Calculated properties

1. a 4-layer stack of GaS in AbbA BccB CbbC AccA stacking, sites lettered from the bottom, anions in capitals: HSE06 on r²SCAN+rVV10 geometries (remark: not checked against measurements) average electrostatic potential at the atoms of layer 2 relative to those of layer 1 (layers numbered from the bottom) 0.2 mV, average electrostatic potential at the atoms of layer 3 relative to those of layer 2 (layers numbered from the bottom) 0.0 mV, average electrostatic potential at the atoms of layer 4 relative to those of layer 3 (layers numbered from the bottom) -0.2 mV
2. AbA–CaC–BcB–CaC–AbA–BcB-stacked 6-layer MoS2, registry given bottom first, anions in caps: optB86b-vdW (remark: not checked against measurements) average electrostatic potential at the atoms of layer 2 relative to those of layer 1 (layers numbered from the bottom) 66.5 mV, average electrostatic potential at the atoms of layer 3 relative to those of layer 2 (layers numbered from the bottom) 58.4 mV, average electrostatic potential at the atoms of layer 4 relative to those of layer 3 (layers numbered from the bottom) -58.4 mV, average electrostatic potential at the atoms of layer 5 relative to those of layer 4 (layers numbered from the bottom) -59.5 mV, average electrostatic potential at the atoms of layer 6 relative to those of layer 5 (layers numbered from the bottom) -66.5 mV
3. a 6-layer stack of WSe2 in AbA BcB CaC BcB CaC AbA stacking, sites lettered from the bottom, anions in capitals: optB86b-vdW (remark: not checked against measurements) average electrostatic potential at the atoms of layer 2 relative to those of layer 1 (layers numbered from the bottom) -41.1 mV, average electrostatic potential at the atoms of layer 3 relative to those of layer 2 (layers numbered from the bottom) -48.9 mV, average electrostatic potential at the atoms of layer 4 relative to those of layer 3 (layers numbered from the bottom) 47.6 mV, average electrostatic potential at the atoms of layer 5 relative to those of layer 4 (layers numbered from the bottom) -49.7 mV, average electrostatic potential at the atoms of layer 6 relative to those of layer 5 (layers numbered from the bottom) -58.5 mV
4. GaSe, 4 layers, AbbA CaaC BccB CbbC stacking order, registry given bottom first, anions in caps: optB86b-vdW (remark: not checked against measurements) average electrostatic potential at the atoms of layer 2 relative to those of layer 1 (layers numbered from the bottom) 35.7 mV, average electrostatic potential at the atoms of layer 3 relative to those of layer 2 (layers numbered from the bottom) 24.3 mV, average electrostatic potential at the atoms of layer 4 relative to those of layer 3 (layers numbered from the bottom) -12.2 mV
5. 5-layer MoSe2 with the layer registry AbA/BcB/CaC/BcB/AbA, registry given bottom first, anions in caps: r²SCAN+rVV10 (remark: not checked against measurements) average electrostatic potential at the atoms of layer 2 relative to those of layer 1 (layers numbered from the bottom) -40.6 mV, interlayer electron transfer from layer 1 up to layer 2 1.42 ×10¹² cm⁻², average electrostatic potential at the atoms of layer 3 relative to those of layer 2 (layers numbered from the bottom) -47.6 mV, interlayer electron transfer from layer 2 up to layer 3 1.52 ×10¹² cm⁻², average electrostatic potential at the atoms of layer 4 relative to those of layer 3 (layers numbered from the bottom) 47.6 mV, interlayer electron transfer from layer 3 up to layer 4 -1.52 ×10¹² cm⁻²
6. 5-layer stack of InSe in AbbA BccB AbbA CaaC AbbA stacking, registry given bottom first, anions in caps: rev-vdW-DF2 (remark: not checked against measurements) average electrostatic potential at the atoms of layer 2 relative to those of layer 1 (layers numbered from the bottom) 10.3 mV, average electrostatic potential at the atoms of layer 3 relative to those of layer 2 (layers numbered from the bottom) 12.4 mV, average electrostatic potential at the atoms of layer 4 relative to those of layer 3 (layers numbered from the bottom) 7.4 mV, average electrostatic potential at the atoms of layer 5 relative to those of layer 4 (layers numbered from the bottom) -32.5 mV
7. stack of 6 WS2 monolayers in AbA/BcB/AbA/BcB/CaC/AbA order from the bottom, registry given bottom first, anions in caps: r²SCAN+rVV10 (remark: not checked against measurements) average electrostatic potential at the atoms of layer 2 relative to those of layer 1 (layers numbered from the bottom) -45.8 mV, interlayer electron transfer from layer 1 up to layer 2 1.65 ×10¹² cm⁻², average electrostatic potential at the atoms of layer 3 relative to those of layer 2 (layers numbered from the bottom) 54.7 mV, interlayer electron transfer from layer 2 up to layer 3 -1.74 ×10¹² cm⁻², average electrostatic potential at the atoms of layer 4 relative to those of layer 3 (layers numbered from the bottom) -55.0 mV, interlayer electron transfer from layer 3 up to layer 4 1.73 ×10¹² cm⁻²